Calculated properties

The (10-10) surface of SrPt2CuSi2 (P-3m1) (14.4 Å film) was studied in HSEsol, where its calculated band gap equals 0.00 eV.

Within HSE06 hybrid DFT, Ti3SiGe5 (No. 5) is found to have a calculated band gap of 0.00 eV.

Within HSE12s, the Sr2Ag(101) surface (No. 140) (d_slab = 15.8 Å) is found to have a calculated band gap of 0.00 eV.

Within r2SCAN+SOC, the SrTl3(111) surface (No. 221) (d_slab = 8.4 Å) is found to have a calculated band gap of 0.00 eV.

Within DFT-LDA, the Rh2InP(100) surface (No. 59) (d_slab = 7.1 Å) is found to have a calculated band gap of 0.00 eV.

Within HSE06 hybrid DFT, the ZrNbCAs(11-20) surface (No. 164) (d_slab = 8.4 Å) is found to have a calculated band gap of 0.00 eV.

Within r2SCAN+SOC, the Pd2Au6Al(100) surface (No. 12) (d_slab = 7.0 Å) is found to have a calculated band gap of 0.00 eV.

the MgCd2O3(010) surface (No. 9) (d_slab = 15.6 Å) was studied in r2SCAN+rVV10, where its calculated band gap equals 1.24 eV.